At the rev-vdW-DF2 level, the reaction Co(iPr-amd)2* → Co(iPr-amd)* + iPr-amd* on Si-terminated CoSi2(111) precovered with 4.0 I per nm² (1.49 nm² cell, iPr-amd: N,N'-diisopropylacetamidinate) (remark: this method missed its lab check on clean surfaces' barriers; a lower path may have been missed) shows a forward barrier E_a,fwd, referenced to the adsorbed reactant of 1.61 eV.